{"formula": "Ag2O3", "sg": "Fdd2", "case": "-3% biaxial strain in the (100) plane, other dimensions held", "xc": "DFT-r2SCAN", "remark": "without LO-TO splitting", "maximum zone-center phonon frequency (no LO-TO splitting) [1/cm]": 618}
{"formula": "In4B2P3As3", "sg": "P3m1, no. 156", "case": "at 4 GPa", "xc": "DFT-r2SCAN", "remark": "without LO-TO splitting", "maximum zone-center phonon frequency (no LO-TO splitting) [1/cm]": 744}
{"formula": "Ta2MoIr", "sg": "Fm-3m", "case": "on the lattice of Ta2NbIr", "xc": "r²SCAN+SOC", "DOS near E_F (about ±0.2 eV) [states/eV per atom]": 0.670, "avg. Fermi velocity v_F [10⁵ m/s]": 3.906}
{"formula": "ScInSe2", "sg": "P63/mmc, no. 194", "xc": "HSE03", "theoretical smallest direct gap [eV]": 1.563, "directionally averaged hole effective mass (harmonic mean) [m_e]": 0.212}
{"formula": "Rb2PdSSe", "sg": "Imm2, no. 44", "xc": "r²SCAN+D3(BJ)-ATM", "atomic volume [Å³/atom]": 27}
{"formula": "Ga2AlB3N2P4", "sg": "Cm", "case": "+1.5% biaxial strain in the (001) plane, other dimensions held", "xc": "DFT-HSE06", "nearest-neighbor distance averaged over all atoms [Å]": 1.882, "smallest first-neighbour distance of aluminum [Å]": 2.222, "distance from Al to its farthest first-shell neighbor [Å]": 2.277}
{"formula": "Si2CGe", "sg": "P63mc, no. 186", "xc": "DFT-PBEsol", "electrical resistivity at 300 K [micro-ohm cm]": 47}
{"formula": "In7P6Sb", "sg": "R3m, no. 160", "xc": "PET-OMAD-S (machine-learned potential)", "formation energy per atom [eV/atom]": -0.2}